Computed values

Within r2SCANh, Y7RhV8O32 [#82] (remark: the magnetic order is undecided) is found to have a largest atomic magnetic moment of 2.63 μB and a volume magnetization μ_0M of 0.08 T.
The (10-1) surface plane of Y7V8MoO32 [#5] was studied in DFT-r2SCAN, where its surface energy γ equals 1.19 J/m².